Q: What does r2SCAN+U give for chromium potassium sulfate (P-3)?
A: The elastic constant (C15) is -2.3 GPa.

Task: estimate the r2SCAN meta-GGA result for Ba2RhPd3Sb4 (P-4m2).
Answer: electrons per atom (filled shells, Ba 5p) 6.0, band centre from the Fermi level (filled shells, Ba 5p) -13.54 eV, electrons per atom (filled shells, Rh 4d) 8.6, band centre from the Fermi level (filled shells, Rh 4d) -2.13 eV, electrons per atom (filled shells, Pd 4d) 9.4 and band centre from the Fermi level (filled shells, Pd 4d) -3.24 eV

Task: estimate the r2SCAN meta-GGA result for Y6MoO12 (R-3).
Answer: elastic constant (C15) 7.6 GPa

Q: What does r2SCAN+rVV10 give for SrZrSb2 (R-3m)?
A: The computed band gap with spin-orbit coupling is 0.00 eV.

Task: estimate the r2SCAN meta-GGA result for LaFe2Ga2C (P4/mmm).
Answer: reflectance (450 nm) 51 %, reflectance (550 nm) 49 %, reflectance (633 nm) 52 % and reflectance (650 nm) 52 %

Q: What does r2SCAN meta-GGA give for Zr3Cu2Au (P4mm)?
A: The plasma frequency is 3.05 eV, the rms Fermi velocity is 3.30 ×10⁵ m/s, the resistivity times mean free path is 18.8 ×10⁻¹⁶ Ω m², the lowest plasma frequency is 2.33 eV, the highest plasma frequency is 3.35 eV and the resistivity times mean free path along best axis is 15.4 ×10⁻¹⁶ Ω m².

Q: What does r2SCAN meta-GGA give for Zr6VGa2 (P-62m)?
A: The interband ε2 (0.5 eV) is 51, the interband ε2 (0.75 eV) is 58, the interband ε2 (1 eV) is 46, the interband ε2 (1.25 eV) is 37, the interband ε2 (1.5 eV) is 31 and the interband ε2 (2 eV) is 21.

Q: What does r2SCAN meta-GGA give for BaPd2In2 (P4/nmm)?
A: The resistivity times mean free path along worst axis is 37.1 ×10⁻¹⁶ Ω m².

Q: What does r2SCAN meta-GGA give for RuAsSe (P21)?
A: The energy above hull is 33 meV/atom, the cohesive energy is 4.41 eV/atom and the density is 7.96 g/cm³.
In the lab, RuAsSe (arsenopyrite type, P21/c) shows a density of 8.11 g/cm³ (298 K, X-ray density).

Q: What does r2SCAN+U give for gaudefroyite (Ca4Mn3O3(BO3)3(CO3))?
A: The electrons per atom (filled shells, Mn 3d) is 4.9, the band centre from the valence band top (filled shells, Mn 3d) is -3.74 eV, the electrons per atom (filled shells, B 2p) is 1.0, the band centre from the valence band top (filled shells, B 2p) is -5.68 eV, the electrons per atom (filled shells, C 2p) is 1.4 and the band centre from the valence band top (filled shells, C 2p) is -8.09 eV.

Task: estimate the r2SCAN meta-GGA result for La2Rh2Ga3 (C2/m).
Answer: mean Bader charge (La) 1.35 e, mean Bader charge (Rh) -1.14 e and mean Bader charge (Ga) -0.14 e

Q: What does r2SCAN+U give for Mn13Al4Sb2Si2O28 (C2/m)?
A: The hole mass (at 10° from the normal to the bc plane) is 19 m_e and the hole mass (at 10° from c) is 24 m_e.

Q: What does r2SCAN+rVV10 give for C2H8CdCl3N (P21/c)?
A: The electrons per atom (filled shells, C 2p) is 3.1, the band centre from the valence band top (filled shells, C 2p) is -4.26 eV, the electrons per atom (filled shells, Cl 3p) is 5.7 and the band centre from the valence band top (filled shells, Cl 3p) is -1.04 eV.

Q: What does r2SCAN+rVV10 give for KLaSe2 (R-3m)?
A: The computed band gap is 2.6 eV.

Task: estimate the r2SCAN+rVV10 result for C10H17Cl5ORuS2 (P-1).
Answer: energy above hull 115 meV/atom, cohesive energy 4.17 eV/atom and density 1.97 g/cm³

Task: estimate the r2SCAN meta-GGA result for Ba3Cu2PuO9 (C2/m).
Answer: nearest neighbours (Cu–O) 1.95 Å, nearest neighbours (Pu–O) 1.96 Å and nearest neighbours (Ba–O) 2.70 Å

Q: What does r2SCAN meta-GGA give for GdIr3B2 (P6/mmm)?
A: The bulk modulus is 263 GPa.

Task: estimate the r2SCAN meta-GGA result for PbVO2(PO4) (P21/c).
Answer: electron effective mass 32.00 m_e

Q: What does r2SCAN+rVV10 give for YBiSe3 (R3m)?
A: The distance to the next valence band is 0.44 eV.

Task: estimate the r2SCAN meta-GGA result for AgAu14Bi (P4/mmm).
Answer: states at Fermi level with spin-orbit coupling 0.33 per eV per atom

Q: What does r2SCAN meta-GGA give for Sr3GeO5 (I4/mcm)?
A: The electron density of states mass is 0.41 m_e, the effective density of conduction states at 300 K is 6.7e+18 per cm³, the distance to the next conduction band is 1.57 eV, the hole mass is 2.0 m_e, the hole density of states mass is 10 m_e and the effective density of valence states at 300 K is 8.2e+20 per cm³.

Task: estimate the r2SCAN meta-GGA result for NiAs-type titanium monoantimonide (P63/mmc).
Answer: interband ε2 (3 eV) 14 and interband ε2 (5 eV) 10

Q: What does r2SCAN meta-GGA give for Sc6Cu2O (P21/c)?
A: The states at the Fermi level is 0.13 per eV per atom.

Q: What does r2SCAN+rVV10 give for Rb3Ce2ThSe6 (C2/m)?
A: The mean Bader charge (Rb) is 0.78 e, the mean Bader charge (Ce) is 1.73 e, the mean Bader charge (Th) is 2.18 e and the mean Bader charge (Se) is -1.33 e.

Task: estimate the r2SCAN meta-GGA result for Yb5Ag3 (I4/mcm).
Answer: reflectance (450 nm) 64 %, reflectance (550 nm) 66 %, reflectance (633 nm) 66 % and reflectance (650 nm) 66 %

Q: What does r2SCAN meta-GGA give for Sc4AgIn2Ga (R-3m)?
A: The nearest neighbours (Sc–Ga) is 2.94 Å, the nearest neighbours (Sc–In) is 2.96 Å and the nearest neighbours (Sc–Ag) is 3.03 Å.

Task: estimate the r2SCAN+rVV10 shifted to the HSE06 gap result for chlorotrifluoromethane (Cmc21).
Answer: refractive index at long wavelengths 1.47, electronic permittivity 2.16, refractive index at 589 nm 1.48, birefringence at long wavelengths 0.107, birefringence at 589 nm 0.112 and Abbe number 82

Q: What does r2SCAN+rVV10 give for Y5Sb4S (I4/m)?
A: The mean Bader charge (Y) is 1.74 e, the mean Bader charge (Sb) is -1.79 e and the mean Bader charge (S) is -1.57 e.

Q: What does r2SCAN meta-GGA give for Mg2TiNbN4 (P2/m)?
A: The unscreened plasma energy of free electrons is 4.08 eV, the least unscreened plasma energy over polarisations is 2.84 eV, the lowest plasmon is 1.48 eV, the interband onset is 2.00 eV, the width of clear window above plasmon is 0.52 eV and the sunlight absorbed by an opaque piece is 62 %.

Task: estimate the r2SCAN meta-GGA result for KZnB3O6 (P-1).
Answer: hole mass (at 8° from [101]) 2.3 m_e, hole mass (at 14° from the normal to the ac plane) 4.8 m_e and hole mass (at 15° from [10−1]) 14 m_e

Q: What does r2SCAN meta-GGA give for Ca2MgCu4Si3 (P-4m2)?
A: The reflectance (450 nm) is 45 %, the reflectance (550 nm) is 48 %, the reflectance (633 nm) is 59 % and the reflectance (650 nm) is 59 %.

Q: What does r2SCAN meta-GGA give for NdNiSi2 (Cmcm)?
A: The formation energy is -0.9 eV/atom.